First-principles data

SnMo2Se5 (space group P21)
functional: r²SCAN+rVV10
magnetic moment per atom: 0.00 μB per atom

NbCrPt5 (space group Amm2)
functional: r²SCAN
magnetic moment per atom: 0.01 μB per atom